compound  case  method  remark  result
self-trapped holes (a peroxide at charge +2) in amorphous In-Ga oxide (In:Ga = 1:5)  on atoms within a few Å of an O site at the top of the valence band, originally bonded to Ga at 1.77 Å, Ga at 1.78 Å, Fermi level at the conduction band minimum, against the perfect film  HISS  a learned potential made the glass; not checked against measurements, and a related check on crystals missed; one site in one model  E_form, charge state +2 4.98 eV
H interstitial close to the Si(111)/Si3N4 interface  a-Si3N4 at 0.8 Å from interface 2, q = +1 with 1 bonded N, q = -1 with 1 bonded Si, Fermi level at EV(Si), against gas-phase H2 molecules  r²SCAN  one site in one model; the H stays a proton, with its electrons on the stack's own atoms; not checked against measurements  E_form(q = 0) 0.48 eV
H interstitial close to the Si(001)/SiO2 interface  a-SiO2 at 0.4 Å from interface 1, q = +1 with 1 bonded O, q = -1 with 1 bonded Si, Fermi level at EV(Si), against gas-phase H2 molecules  HSE  one site in one model; its rebonding leaves an atom further out short of a bond; not checked against measurements  E_form(q = 0) 1.52 eV
Al(Me-amd)Cl adsorbed on Al-terminated NiAl(100)  Me-amd: N,N'-dimethylacetamidinate  rev-vdW-DF2  this method missed its lab check  formation energy relative to Al(s), CH4(g), NH3(g), HCl(g) and H2(g) -0.60 eV
Se on Si's site near the interface of pseudomorphic Si0.75Ge0.25 on Si(001)  2.1 Å into the Si0.75Ge0.25 from interface 1, at a site bonded to 4 Si, Fermi level at the VBM of Si0.75Ge0.25, against trigonal Se and Si  HISS  one site in one model; not checked against measurements  E_form(q = +2) 0.46 eV; E_form(q = +1) 0.98 eV; E_form(q = 0) 1.90 eV
HCOO on the (211) surface of iridium precovered with 12.8 fluorine atoms per nm²  supercell area of 1.09 nm²  optB88-vdW//rev-vdW-DF2  the same calculation in rev-vdW-DF2 missed its lab check on clean surfaces  formation energy taking H2O(g), CH4(g) and H2(g) as reference states 1.75 eV; adsorption energy difference from the bare surface (positive if weaker) 1.44 eV
interstitial O near the polar-face SiO2/4H-SiC interfaces, model 3  0.7 Å into the amorphous SiO2 from interface 1, the Si face, (0001), of 4H-SiC against SiO2, bonded to 1 C + 1 Si at charge +2, bonded to 2 Si at charge -2, Fermi level at the VBM of 4H-SiC, against O2 molecules  r²SCAN  one site in one model; not checked against measurements  E_form(q = +2) -3.71 eV; E_form(q = +1) -3.60 eV; E_form(q = 0) -3.64 eV; E_form(q = -2) 2.63 eV
a-HfO2/a-Al2O3 interface with a nearby oxygen vacancy  a-HfO2, 3.0 Å from interface 1, 3-Hf-bonded site, EF at a-HfO2 VBM, chemical potential from the O2 molecule  HISS  one site in one model; not converged with the cell's size; a lower structure may be missing; not checked against measurements  E_form(q = +2) -2.79 eV
Ga substituting for Hf near the a-HfO2/a-InGa3Zn2O8 interface  0.5 Å into the amorphous HfO2 from interface 1, at a site bonded to 6 O, Fermi level at the VBM of amorphous InGa3Zn2O8, against α-Ga and hcp Hf  HISS  one site in one model; not converged with the cell's size; a hybrid's energy for a metal is a doubtful reference; not checked against measurements  E_form(q = 0) 7.45 eV; E_form(q = -1) 9.22 eV
Zn_i near the amorphous SiO2/amorphous InGaZnO4 interface, model 2  0.7 Å into the amorphous SiO2 from interface 1, bonded to 4 O at charge +2, bonded to 4 O at charge 0, Fermi level at the VBM of amorphous InGaZnO4, against hcp Zn  r²SCAN  one site in one model; not converged with the cell's size; not checked against measurements  E_form(q = +1) -1.42 eV
SiH2I adsorbed on Si-terminated MnP-type RhSi(011) (axes b < a < c) precovered with 4.4 CH2CHCH2 per nm²  supercell area of 1.58 nm²  RPBE//rev-vdW-DF2  the same calculation in rev-vdW-DF2 missed its lab check on clean surfaces; the layer rearranges into a higher form than its reference, and a lower one may exist  formation energy taking SiH4(g), HI(g) and H2(g) as reference states 0.22 eV; adsorption energy difference from the bare surface (positive if weaker) 1.67 eV
SiBrN(CH3)2 adsorbed on Si/Ti-terminated C54-TiSi2(131) (axes a < b < c)  -  optB88-vdW//rev-vdW-DF2  the same calculation in rev-vdW-DF2 missed its lab check; a pose with a barely broken bond is lower; some starts fell apart, so it may be short-lived  E_f vs. CH4(g), NH3(g), SiH4(g), HBr(g) and H2(g) -1.12 eV
O vacancy near the interface of SiO2 on Si0.75Ge0.25(110) strained to Si  molecular O2 reference state, Fermi level at Ev of Si0.75Ge0.25, site bonded to 2 Si lying 5.1 Å into amorphous SiO2 from interface 1  HISS  one site in one model; not checked against measurements  E_form(q = 0) 5.87 eV
Ir(CO) adsorbed on Si-terminated IrSi(011) (axes b < a < c) precovered with 15.3 Si per nm²  1.57 nm² cell  rev-vdW-DF2  this method missed its lab check on clean surfaces; the surface itself rearranges; the layer rearranges into a lower form than its reference; an adsorbed state may be short-lived; the layer is metastable  E_form using solid Ir and CH4, H2O and H2 gases as references 0.36 eV; adsorption energy difference from the bare surface (positive if weaker) -1.11 eV
CHOH adsorbed on Ru(0001) precovered with 1.3 hfac per nm²  1.59 nm² cell, hfac: hexafluoroacetylacetonate  rev-vdW-DF2  this method missed its lab check on clean surfaces  formation energy taking CH4(g), H2O(g) and H2(g) as reference states 0.97 eV
N_O near the SiO2/GaN polar-face interfaces  0.7 Å into the amorphous SiO2 from interface 1, the Ga face, (0001), of GaN against SiO2, at a site bonded to 2 Ga + 1 Si, Fermi level at the VBM of GaN, against N2 molecules and O2 molecules  HISS  one site in one model; not checked against measurements  E_form(q = +1) 3.37 eV; E_form(q = 0) 4.54 eV; E_form(q = -1) 7.01 eV
extra F atom at an interstitial site near the amorphous HfO2/amorphous InGaZn4O7 interface  4.6 Å into the amorphous HfO2 from interface 1, bonded to 2 Hf at charge +1, bonded to 3 Hf at charge -1, Fermi level at the VBM of amorphous InGaZn4O7, against F2 molecules  HSE  one site in one model; not checked against measurements  E_form(q = -1) -0.12 eV
gallium vacancy near the interface of Al2O3 with the As-terminated (001) surface of In0.5Ga0.5As  5.4 Å into the In0.5Ga0.5As from interface 1, the upper As-terminated (001) face of In0.5Ga0.5As against Al2O3, at a site bonded to 4 As, Fermi level at the VBM of In0.5Ga0.5As, against α-Ga  r²SCAN  one site in one model; the defect moves or rebonds away from this site; not checked against measurements  E_form(q = +3) 3.08 eV; E_form(q = +2) 2.95 eV; E_form(q = +1) 2.46 eV
Ni(CH3NC(CH3)NCH2)(Me-amd) adsorbed on Ni/Si-terminated NiSi(010) (axes b < a < c)  Me-amd: N,N'-dimethylacetamidinate  optB88-vdW//rev-vdW-DF2  the same calculation in rev-vdW-DF2 missed its lab check; the surface itself rearranges  E_form using solid Ni and CH4, NH3 and H2 gases as references 5.37 eV
Zr(cyclo[CCHCHCHCH]) adsorbed on Al-terminated D023-ZrAl3(110)  -  rev-vdW-DF2  this method missed its lab check  formation energy referenced to solid Zr and gas-phase CH4 and H2 4.29 eV
cyclic C(C)CHCHCHCH adsorbed on the Si-terminated HfSi(210) surface (lattice parameters b < c < a)  -  r²SCAN+rVV10//rev-vdW-DF2  the same calculation in rev-vdW-DF2 missed its lab check  E_form using CH4 gas and H2 gas as references 7.44 eV
N substituting for O near the a-Al2O3/a-InGaZnO4 interface  2.7 Å into the amorphous InGaZnO4 from interface 2, at a site bonded to 1 Ga + 2 In + 1 Zn, Fermi level at the VBM of amorphous InGaZnO4, against N2 molecules and O2 molecules  HSE  one site in one model; includes a wider rearrangement of the stack; not checked against measurements  E_form(q = +2) -0.16 eV; E_form(q = +1) 1.94 eV; E_form(q = -1) 5.94 eV
SiCl2CH3 adsorbed on Mo/Si-terminated tetragonal MoSi2(110)  -  r²SCAN+rVV10//rev-vdW-DF2  the same calculation in rev-vdW-DF2 missed its lab check  formation energy relative to CH4(g), SiH4(g), HCl(g) and H2(g) -2.89 eV
CoCl on the Si-terminated (111) surface of CoSi2 precovered with 9.0 Cl/nm²  supercell area of 1.12 nm²  r²SCAN+rVV10//rev-vdW-DF2  the same calculation in rev-vdW-DF2 missed its lab check on clean surfaces; the surface itself rearranges; the layer rearranges into a higher form than its reference, and a lower one may exist; may include a further rebuilding of the surface  formation energy referenced to solid Co and gas-phase HCl and H2 0.52 eV; adsorption energy difference from the bare surface (positive if weaker) 1.57 eV
H interstitial near the amorphous Al2O3/bixbyite In2O3(001) interface  2.6 Å into the bixbyite In2O3 from interface 2, bonded to 1 O at charge +1, bonded to 1 Al + 1 In at charge -1, Fermi level at the VBM of bixbyite In2O3, against H2 molecules  r²SCAN  one site in one model; not converged with the cell's size; its depth differs with its charge; not checked against measurements  E_form(q = -1) 3.26 eV
Ru(chd)(CO) adsorbed on Al/Ru-terminated RuAl(110)  chd: 1,3-cyclohexadiene  optB88-vdW//rev-vdW-DF2  the same calculation in rev-vdW-DF2 missed its lab check  E_form using solid Ru and CH4, H2O and H2 gases as references 6.29 eV
NH2 adsorbed on Rh(111) precovered with 1.3 hfac per nm²  1.57 nm² cell, hfac: hexafluoroacetylacetonate  optB88-vdW//rev-vdW-DF2  the same calculation in rev-vdW-DF2 missed its lab check on clean surfaces  E_form using NH3 gas and H2 gas as references -0.72 eV
MoO(OH)Br2 adsorbed on the Si-terminated Mo5Si3(110) surface  -  r²SCAN+rVV10//rev-vdW-DF2  the same calculation in rev-vdW-DF2 missed its lab check; some starts fell apart, so it may be short-lived  E_form using solid Mo and HBr, H2O and H2 gases as references -4.51 eV
Ga vacancy near the Al2SiO5/GaN(0001) interface  d = 3.5 Å into GaN from interface 1, the (0001) (Ga-polar) face of GaN against Al2SiO5, 4-fold N coordination, Fermi level at the GaN valence-band maximum, vs. α-Ga  HSE  one site in one model; the defect moves or rebonds away from this site; includes a wider rearrangement of the stack; not converged with the cell's size; an unsure charge correction; a hybrid's energy for a metal is a doubtful reference; not checked against measurements  E_form(q = +4) 0.88 eV
near-interfacial V_Ge center in a GeO2-on-Ge(001) stack  in Ge, d = 2.1 Å from interface 1, site CN = 4 (Ge), EF − EV(Ge) = 0, referenced to Ge  HISS  one site in one model; not converged with the cell's size; not checked against measurements  E_form(q = -3) 5.07 eV
substitutional N on the O site in amorphous Ga-Zn-O (Ga:Zn = 5:1)  relative to half a molecule each of N2 and O2, electron chemical potential at the CBM, O site originally bonded to Ga at 1.84, 1.88 and 1.90 Å  HSE  a learned potential made the glass; not checked against measurements, and a related check on crystals missed; a single hole may be bound too weakly; one site in one model  E_form, charge state 0 4.48 eV
AlH(CH3) on the Al-terminated (110) surface of Al3Ti precovered with 17.9 Ti/nm²  supercell area of 1.4 nm²  optB88-vdW//rev-vdW-DF2  the same calculation in rev-vdW-DF2 missed its lab check on clean surfaces; the program warned about an electronic state  formation energy with respect to solid Al and gas-phase CH4 -2.32 eV; adsorption energy difference from the bare surface (positive if weaker) -2.06 eV